formula	system	theory	remark	result
HfO2/SiO2/Si(001)	Si atom (bonded to 3 O at 1.63 to 1.65 Å and 1 Si at 2.47 Å; 1.4 Å from the defect's centre; 2.2 Å into the amorphous SiO2 from the Si/SiO2 interface at the channel's lower face) at an O vacancy (charge 0; 0.9 Å into the amorphous SiO2 from the Si/SiO2 interface at the channel's lower face) in a stack	HSE06 ΔSCF	atoms' shifts narrowly missed their lab check; one small model of the interface; the frozen core made Si's shifts 12% too large in test molecules	change in the same atom's Si 2p binding energy on introducing the defect -0.88 eV
CHCHCHCC adsorbed on Ru(10-11)	-	optB88-vdW//rev-vdW-DF2	the same calculation in rev-vdW-DF2 missed its lab check	ΔEf [CH4(g)/H2(g) reference] 4.24 eV
Ti3AlC(001)/m-HfO2(001)/Ti3AlC(001) stack	O atom (bonded to 1 Al at 1.87 Å and 2 Hf at 2.02 to 2.21 Å; 1.7 Å into the monoclinic HfO2(001) from the electrode's outer plane) in a stack	LAK ΔSCF on r²SCAN geometries	atoms' shifts narrowly missed their lab check; one small model of the interface; the stack's own moments are left out; the oxide's binding energies are probably too high	O 1s binding energy relative to the Fermi level, calibrated to one measured line 530.95 eV
electron-impact cracking of GeH(OH)2 gas to GeH(OH)⁺ + OH + 2e⁻	-	CCSD(T)//ωB97X-D3(BJ)	not checked against measurements	Eth (thermochemical, 0 K) 11.85 eV
*SiBrCl → *SiCl + *Br on NbSi2(10-12) (Si-terminated)	-	r²SCAN+rVV10//rev-vdW-DF2	not checked against measurements	reaction energy with each species adsorbed separately -1.07 eV
CH3C(CH)CH/IrAl(110) with mixed Al/Ir termination	-	optB88-vdW//rev-vdW-DF2	the same calculation in rev-vdW-DF2 missed its lab check	ΔEf [CH4(g)/H2(g) reference] 3.55 eV
gas-phase reaction Al(CH3)2Cp → Al(CH3)2 + Cp	-	rev-vdW-DF2//PBE0-D3(BJ)	not checked against measurements	enthalpy of reaction at 298 K 311.9 kJ mol⁻¹
atomic N adsorbed on hydroxylated α-Al2O3(0001), with 15.3 bridging OH per nm²	coverage 0.73 per nm²	r²SCAN+rVV10	at best metastable, as a reacted form is lower in r2SCAN+rVV10	surface deformation energy 0.00 eV; interaction energy between the distorted adsorbate and distorted surface -0.11 eV; non-local dispersion part of the adsorption energy -0.06 eV; zero-point energy change upon adsorption (ΔZPE) 0.01 eV
N_O in amorphous In-Zn oxide (In:Zn = 2:1)	charge +1, as N bonded to an O, with O bonded to In at 2.20 Å, In at 2.25 Å, and N bonded to In at 2.14 Å, In at 2.42 Å, In at 2.47 Å	r²SCAN	a learned potential made the glass	length of the O–N bond 1.512 Å; highest harmonic vibrational frequency of the defect atoms (host fixed) 688 cm⁻¹; Bader charge q_Bader of that O -0.86 e; Bader charge q_Bader of that N -0.81 e
the reaction Co(iPr-amd)2* → Co(CH3CH(CH3)NC(CH2)NCH(CH3)CH3)(iPr-amd)* + H* on Si-terminated CoSi2(111)	iPr-amd: N,N'-diisopropylacetamidinate	optB88-vdW//rev-vdW-DF2	the same calculation in rev-vdW-DF2 missed its lab check	activation barrier relative to the adsorbed reactant 0.90 eV; TS energy vs. gas-phase reactant -1.95 eV
TiO2:Y (rutile, 2 Y_Ti + 1 V_O in 8 f.u.)	(110) layer lattice-matched by strain to MoO2, lowest in energy of the arrangements tried, space group P1, parent rutile cell axes with a ≤ b	r²SCAN+rVV10	not checked against measurements; the rutile cell is partly reconstructed; an anion lies between two sites, so this means little; functionals give different space groups; for one orientation of the dopants; undoped rutile TiO2 comes out much too soft; includes local shifts around the defects	mean polar displacement Δ_Ti along a 0.006 Å; mean polar off-centring of titanium along the b axis 0.180 Å; average polar displacement of Ti along c 0.005 Å; formal-charge ionic polarization 29.5 μC/cm²
the reaction AlH(EtCp)* → AlH* + (EtCp)* on Al/Co-terminated CoAl(110)	-	rev-vdW-DF2	this method puts whole depositions too far uphill	reaction energy with each species adsorbed separately 0.05 eV